amorphous In-Ga-Zn-O (In:Ga:Zn = 1:2:1), O atom (bonded to 1 In and 2 Ga at 1.83 to 2.29 Å), defect-free, melt-quenched sample 3; LAK on r2SCAN geometries (remark: such values missed their lab check; a learned potential made the glass); ¹⁷O quadrupolar coupling constant C_Q: 4.75 MHz
Si(111) capped by a monolayer of H, one on each topmost Si, etch step (*Si)3SiF + HCl(g) → (*Si)2SiClF + *SiH (HCl breaking the Si-Si back bond), surface unit cell of 1.15 nm²; RPBE//r2SCAN+rVV10 (remark: r2SCAN+rVV10 missed its lab check on barriers); E_a from the adsorbed state: 2.07 eV; apparent activation barrier relative to the separated reactants: 2.04 eV; energy barrier for the back reaction: 1.58 eV
NbS (space group P-6m2, hexagonal); r2SCAN with spin–orbit coupling (remark: not checked against measurements); combined area of the spin-up and spin-down Fermi surfaces: 37.0 Å⁻²; average Fermi velocity: 6.22 ×10⁵ m/s; density of states at the Fermi level: 0.636 states/(eV atom)
alpha-quartz SiO2, C_Si–Ge_Si complex, charge +1, spin 1/2, about C1 symmetry, nucleus: Ge with 4 O at 1.71 to 1.82 Å, part of the defect, 4.14 Å from the atom with the most spin; DD-PBE0 on HSE06 geometries; ⁷³Ge quadrupolar coupling constant: -59.8 MHz; net spin within the atom's Voronoi cell: 0.000 electrons
gaseous ReCl5, name: rhenium pentachloride; ωB97M-V//ωB97X-D3(BJ); GS spin multiplicity: 3
ABC-type thermal ALD of Rh on Rh(111) (A = RhCl3, B = NH3, C = H2), doses: 10 Pa for 2 s then 100 Pa for 10 s then 100 Pa for 10 s, with 5 s purges; a mean-field microkinetic model on rev-vdW-DF2 (worse than guessing on published processes) (remark: this model missed its lab check; by-products leave only because the model's crowding weakens their binding; near this end, growth may be false, as a reactant would probably just condense); T_low of the atomic layer deposition window, scanned from 50 to 400 °C: 125 °C; upper edge of the ALD window within the scanned range of 50 to 400 °C: 275 °C
amorphous In-Ga-Zn oxide (In:Ga:Zn = 2:1:2), O atom (bonded to 2 In and 1 Ga; 2.79 Å from the defect) at an O vacancy (charge +2; the missing O was bonded to 1 In and 3 Zn; nearest metals Zn at 1.8 Å, Zn at 2.7 Å, In at 3.1 Å, Zn at 3.5 Å and Ga at 3.6 Å); HSE06 on r2SCAN geometries (remark: such values missed their lab check; a learned potential made the glass; includes a lasting rearrangement of the glass); ¹⁷O quadrupolar coupling constant C_Q: 4.95 MHz
gas-phase dissociation InCl2(NHtBu)⁻ → InCl(NHtBu)⁻ + Cl; ωB97M-V//ωB97X-D3(BJ) (remark: not checked against measurements); ΔE_diss(0 K): 3.04 eV